Calculated properties

rhombohedral lanthanum cobaltate, -1% biaxial strain in the (0001) plane by MS2 -> strain energy Es 2.786 meV per atom, average in-plane stress (tensile positive) -3.687 GPa
anatase (titanium(IV) oxide), +2.25% shear strain between [001] and [110] by vdW-DF-cx -> strain energy Es 0.766 meV per atom, shear component of the stress tensor 0.938 GPa